Calculated properties

SnGa3Mg3 [Cmmm, no. 65] by r2SCAN => Bader partial charge averaged over Mg sites 1.53 e, Bader partial charge averaged over Ga sites -1.01 e, Bader partial charge averaged over Sn sites -1.54 e